DFT results

Task: estimate the r2SCAN result for ZrCu2Zn in Fm-3m.
Answer: G 50 GPa and tensile modulus 134 GPa